Simulation summary

[r2SCAN+rVV10] monoclinic BrClOTl4 (P2_1/m, No. 11): Tl 6s orbital occupancy per atom = 1.7, mean energy of the filled thallium 6s states measured from the valence band edge = -3.75 eV, Tl 6p orbital occupancy per atom = 0.8, mean energy of the filled thallium 6p states measured from the valence band edge = -2.59 eV, O 2p orbital occupancy per atom = 4.9, mean energy of the filled oxygen 2p states measured from the valence band edge = -1.89 eV
[r2SCAN] tetragonal CrS8Sc6 (I4/mmm, No. 139): logarithmic volume derivative of the magnetic moment = 0.15, bulk modulus = 93.5 GPa
[r2SCAN+rVV10] orthorhombic BeCrCsTe3 (Cmcm, No. 63): m(Cr) = 3.25 Bohr magnetons
[r2SCAN] monoclinic BaF7GaZn (P2_1/c, No. 14): bulk modulus K = 67 GPa
[r2SCAN+rVV10] SrPbSe2 (P4/mmm): avg. Bader vol. (Sr) = 19.3 Å3, avg. Bader vol. (Pb) = 26.2 Å3, avg. Bader vol. (Se) = 36.6 Å3
[r2SCAN shifted to the HSE06 gap] tetragonal F4K (P4/mbm, No. 127): n(0) = 1.63, ion-clamped dielectric constant = 2.66, real refractive index (589 nm) = 1.69, birefringence in the long-wavelength limit = 0.383, Δn at 589 nm = 0.456, Abbe value = 14
[r2SCAN+U] tetragonal CdO4V2 (I4_1/a, No. 88): avg. Bader vol. (Cd) = 16.4 Å3, avg. Bader vol. (V) = 8.2 Å3, avg. Bader vol. (O) = 12.5 Å3
[r2SCAN] monoclinic N5O2Zr5 (Cm, No. 8): shear elastic modulus = 124 GPa, E = 316 GPa, Poisson's ratio ν = 0.28, crystallographic density Dx = 6.45 g/cm^3, bulk modulus = 234 GPa, universal anisotropy index (5G_V/GR + KV/KR − 6) = 0.72